Simulation summary

| Formula | Symmetry | System | Functional | Remark | Mean radial shift ⟨Δr⟩ of the defect's first neighbours (negative if inward) [Å] | Largest displacement of a host atom [Å] |
|---|---|---|---|---|---|---|
| FeCaOS | P6₃mc, no. 186 | neutral missing Ca atom (v_Ca), 32-atom cell | DFT (PBEsol) | not the ground state | 0.227 | 0.228 |
| Al3As2Sb | P3m1 | neutral Al-on-Sb antisite, 24-atom cell | DFT (PBEsol) | - | -0.044 | 0.117 |
| Ni₂HfSrSb₂ | R3m, no. 160 | neutral Ni-on-Hf antisite defect (Ni_Hf), 24-atom cell | DFT (PBEsol) | - | -0.237 | 0.964 |
| Cu₂Na₂TeO₆ | C2/m, no. 12 | neutral missing Na atom (v_Na), 33-atom cell | r2SCAN meta-GGA | - | 0.053 | 0.236 |
| dipotassium selenide (K₂Se) | I4/mmm, no. 139 | neutral Se-on-K antisite defect (Se_K), under +1.5% of biaxial strain in the (001) plane, 24-atom cell | DFT (PBEsol) | - | 0.089 | 0.441 |
| Ti₂ZrN₃ | P-3m1, no. 164 | neutral missing Ti atom (v_Ti), 24-atom cell | DFT (PBEsol) | - | 0.085 | 0.096 |
| GeSi₄C₄Sn | P3m1, no. 156 | neutral missing C atom (v_C) (site 3 of 4), 30-atom cell | DFT (PBE) | - | -0.190 | 0.924 |
| ordered W₀.₂₅Mo₀.₇₅S₂ | Pmm2, no. 25 | neutral missing S atom (v_S) (site 2 of 4), 24-atom cell | PBE+D3(BJ) | - | -0.031 | 0.041 |
| ordered HfS₀.₅Se₁.₅ | P3m1, no. 156 | neutral S-on-Hf antisite defect (S_Hf) (next to 6 Se), 24-atom cell | PBE+D3(BJ) | - | -0.105 | 0.111 |
| ZnCu₂Ni | P4/mmm, no. 123 | neutral missing Cu atom (v_Cu), 32-atom cell | DFT (PBE) | - | -0.028 | 0.073 |
| Ga3PSb2 | P3m1 | neutral Ga-on-Sb antisite (site 2 of 2), 24-atom cell | DFT (PBEsol) | - | -0.149 | 0.155 |
| Mg₂Sr | P6₃/mmc, no. 194 | neutral missing Mg atom (v_Mg) (site 1 of 2), 36-atom cell | DFT-LDA | - | 0.008 | 0.045 |
| ordered In₀.₄Ga₀.₆As | Cm, no. 8 | neutral missing As atom (v_As) (site 2 of 5), 40-atom cell | DFT (PBEsol) | - | -0.247 | 0.452 |
| CrGaO3 | R3c | neutral Ga-on-Cr antisite, 40-atom cell | r2SCAN meta-GGA | - | -0.005 | 0.024 |
| ordered Zr₀.₅Ti₀.₅O₂ | Pnc2, no. 30 | neutral missing Zr atom (v_Zr), 24-atom cell | DFT (PBE) | - | 0.178 | 0.365 |
| lanthanum yttriate (LaYO₃) | P3m1, no. 156 | neutral missing O atom (v_O) (12-fold site), 30-atom cell | DFT (PBE) | - | 0.024 | 0.090 |